| formula | symmetry | system | method | remark | result | measured |
|---|---|---|---|---|---|---|
| PbZnSeTe | P3m1 | with the lattice vectors of CdZnSeTe | r²SCAN | without LO-TO splitting | highest Γ-point phonon frequency 246 cm-1 | - |
| Pb2Sb2STe4 | R3m | - | TASK | - | electron effective mass 0.38 m_e | - |
| SrSnSe2 | R-3m | - | PET-OMat-S (machine-learned potential) | - | V/N 30.0 Å3/atom | - |
| Pb3Zn2S2Se3 | R3m | - | PBEsol | - | V/N 23.0 Å3/atom | - |
| Ge6SiO8 | F-43m | - | r²SCAN | - | electron effective mass 0.57 m_e | - |
| HfSe3 | P21/m | under biaxial strain of -1% in the (001) plane | rVV10 | without LO-TO splitting | highest Γ-point phonon frequency 253 cm-1 | unstrained HfSe3 (type B, P21/m): highest zone-centre phonon 296 cm⁻¹ (Ag diatomic stretching mode, Raman scattering) |
| BaCa8AsP5 | P1 | - | PBEsol | - | average ε∞ 7.401; directionally averaged long-wavelength refractive index 2.720 | - |
| NaTl3Br4 | Cmmm | +1% strain applied along the [010] axis | MACE-MPA-0 (machine-learned potential) | - | V/N 36.5 Å3/atom | - |
| Ca2OsO6 | P-3 | with the lattice vectors of Sr2OsO6 | r²SCAN | - | static relative permittivity 38.9 | - |
| C2BiO3 | C2/m | - | HSE06+D3 | - | V/N 14.3 Å3/atom | - |
| Hf2SnSSe5 | P3m1 | +1.6% strain applied along the [11-20] axis | rev-vdW-DF2 | - | energy difference ΔE with respect to the unstrained lattice 2.139 meV atom⁻¹; tension-positive uniaxial stress 1.666 GPa | - |
| WMoS3Te | P3m1 | - | HSE12s | - | calculated direct band gap 0.834 eV | - |
| NbCdI4 | C2/m | - | vdW-DF-cx | - | DOS within ~0.2 eV of EF 0.705 states/eV per atom | - |
| Ba2IrNiO6 | Fm-3m | under biaxial strain of +3% in the (001) plane, other dimensions fixed | r²SCAN+rVV10 | - | magnetization M 0.50 μB per atom | - |
| PbTi2O5 | C2 | with the lattice vectors of BaTi2O5 | MACE-MPA-0 (machine-learned potential) | without LO-TO splitting | highest Γ-point phonon frequency 788 cm-1 | - |
| KTlSeS | Ima2 | - | PBEsol | doubtful | average ε∞ 6.961; directionally averaged long-wavelength refractive index 2.639 | - |